Rh4Ni (I4/m) by r2SCAN+rVV10 -> mean density of states in a window of roughly ±0.2 eV centred on E$_{F}$ 1.428 states/eV per atom
SrCo$_{2}$PAs (I4mm) by DFT-PBEsol -> a-axis length 3.779 Å, lattice constant c 11.64 Å
rubidium potassium cadmium oxide (RbKCdO$_{2}$) (I4mm), (100) facet, 8.0-Å-thick slab by DFT-HSE06 -> calculated lowest direct bandgap 2.507 eV
VMoPt$_{14}$ intermetallic (P4/mmm), $\mathrm{Va_{Pt}}^{0}$ defect (site 1 of 5), 32 atoms per supercell, pure elements as reference by DFT-PBEsol -> energy of formation 1.04 eV
Fe3Co8Pd2 (C2/m) by DFT-PBEsol -> mean density of states in a window of roughly ±0.4 eV centred on E$_{F}$ 1.034 states/eV per atom, spin polarization P close to the Fermi level -54.48 %, largest on-site spin moment 2.766 μB
mercury zinc sulfide (HgZnS$_{2}$) (R3m), $\mathrm{v_{S}}^{0}$ defect (next to 1 Hg and 3 Zn), 28 atoms per supercell, pure elements as reference by DFT-PBEsol (remark: doubtful: two programs disagree under PBEsol) -> energy of formation 2.03 eV
silver metaborate (C2/c) by DFT (LDA) (remark: doubtful: it includes the strain energy of another functional's geometry) -> E$_{f}$ -1.68 eV/atom
ZrCu2In, (110) film, about 9 Å thick, with Au for the outermost Cu by DFT-HSE06 -> calculated band gap E$_{g}$ 0.00 eV
Ag2Cu7 (P-31m), (11-20) surface, 4.6 Å film by DFT-HSE06 -> calculated band gap E$_{g}$ 0.00 eV
NaOsO3 (Pnma), (100) surface, 5.4 Å film by DFT-PBEsol -> E$_{surf}$ 1.10 J/m^2
SrInAlGe2 (P3m1), (11-20) surface, 8.7 Å film by HSE12s -> calculated band gap E$_{g}$ 0.33 eV
magnesium yttrium platinum silicide (Mg$_{3}$Y$_{3}$PtSi$_{2}$) (P31m) by DFT-r2SCAN -> a-axis length 7.238 Å, lattice constant c 4.240 Å
TaNb5C3 (R3), neutral Nb vacancy (site 2 of 3), 36-atom cell by r2SCAN+SOC -> mean density of states in a window of roughly ±0.4 eV centred on E$_{F}$ 0.487 states/eV per atom
Y$_{2}$Al intermetallic (Pnma), (001) facet, 14.1-Å-thick slab by DFT-r2SCAN -> mean density of states in a window of roughly ±0.2 eV centred on E$_{F}$ 0.935 states/eV per atom
Ag$_{3}$Sn intermetallic (Imm2) by DFT-r2SCAN -> a-axis length 3.186 Å, b 9.404 Å, lattice constant c 5.075 Å, D$_{calc}$ 9.660 g/cm^3, average nearest-neighbor distance ⟨d$_{NN}$⟩ 2.909 Å, closest atom–atom distance 2.904 Å; vs observed: Ag3Sn (Pmmn): density 9.83 g/cm³ (aged filings)
Pd$_{2}$In$_{3}$Pb intermetallic (Fmm2) by DFT-PBEsol -> E$_{f}$ -0.36 eV/atom
germanium (P4$_{3}$2$_{1}$2), $\mathrm{Se_{Ge}}$ defect (site 1 of 2), 1/48 substitution by DFT-PBEsol -> substitutional energy 0.61 eV
barium osmium iron oxide (BaOsFeO$_{6}$) (P312) by MGGAC -> mean density of states in a window of roughly ±0.4 eV centred on E$_{F}$ 0.285 states/eV per atom, spin polarization P close to the Fermi level -77.82 %, largest on-site spin moment 1.449 μB
chromium vanadium sulfide (CrV$_{2}$S$_{4}$) (P$\bar{1}$), $\mathrm{P_{S}}$ defect (5-fold site), 1/16 substitution by DFT-r2SCAN (remark: doubtful: the cells may be in different spin or electronic states, so their differences needn't come from the stated change) -> mean density of states in a window of roughly ±0.4 eV centred on E$_{F}$ 0.322 states/eV per atom, total spin magnetic moment of the cell 0.698 μB
VWMoRu intermetallic (F$\bar{4}$3m), (110) facet, 4.3-Å-thick slab by MS1 (remark: doubtful: it includes the strain energy of another functional's geometry) -> E$_{surf}$ 2.85 J/m^2
BaPdNiZn intermetallic (R3m) by DFT-r2SCAN -> a-axis length 4.351 Å, lattice constant c 16.33 Å, D$_{calc}$ 6.843 g/cm^3, average nearest-neighbor distance ⟨d$_{NN}$⟩ 2.640 Å, closest atom–atom distance 2.521 Å
LuLF (I4$_{1}$/a), (101) facet, 9.2-Å-thick slab by OFR2 (remark: doubtful: it includes the strain energy of another functional's geometry) -> E$_{surf}$ 1.14 J/m^2
Nb$_{2}$Ru$_{3}$In intermetallic (P4/mmm), (110) facet, 4.5-Å-thick slab by vdW-DF-cx -> E$_{vac}$ − E$_{F}$ 4.30 eV
YAlCO (R-3m), (11-20) surface, 5.2 Å film by r2SCAN+D3(BJ)-ATM -> E$_{surf}$ 2.15 J/m^2
yttrium platinum aluminum germanide (Y$_{3}$PtAl$_{3}$Ge$_{2}$) (P$\bar{6}$2m), $\mathrm{Ge_{Al}}^{0}$ defect, 27-atom supercell by DFT-HSE06 -> mean density of states in a window of roughly ±0.4 eV centred on E$_{F}$ 0.318 states/eV per atom
SrScCuTe3 (P21/m) by DFT-PBEsol -> calculated ε(lowest unoccupied) − ε(highest occupied) 0.094 eV
β-arsenic tritelluride, bromine atom occupying an arsenic lattice site, 1 out of 14 by PBE0 (remark: doubtful) -> calculated widest band gap in the vicinity of the Fermi level 0.726 eV, calculated ε(lowest unoccupied) − ε(highest occupied) 0.726 eV; vs observed: undoped As2Te3 (C2/m): band gap 1.0 eV (298 K)
scandium zirconium aluminum carbide (Sc$_{2}$ZrAlC) (P4/mmm) by PET-OMAD-S (machine-learned potential) -> elastic tensor component C$_{44}$ 76.22 GPa, isotropic Poisson ratio (VRH) 0.187, longitudinal sound velocity v$_{l}$ (polycrystalline) 7.389 km/s, polycrystalline transverse sound velocity 4.585 km/s, elastic-constant Debye temperature T$_{D}$ 576.5 K
Ba3Sr (Cmcm) by DFT-r2SCAN -> mean density of states in a window of roughly ±0.4 eV centred on E$_{F}$ 1.436 states/eV per atom
Li2IrBr2Cl4 (P-1) by rev-vdW-DF2 -> mean density of states in a window of roughly ±0.4 eV centred on E$_{F}$ 0.652 states/eV per atom, E$_{mix}$ (ref. Li$_{2}$IrCl$_{6}$ and Li$_{2}$IrBr$_{6}$, both R$\bar{3}$) -0.806 meV atom⁻¹
In$_{5}$Ga$_{2}$P$_{3}$Sb$_{4}$ (Cm) by DFT-r2SCAN -> a-axis length 7.542 Å, b 4.355 Å, lattice constant c 25.22 Å
CoSn$_{8}$ intermetallic (P$\bar{6}$2m) by PET-OMat-S (machine-learned potential) -> E$_{f}$ 0.00 eV/atom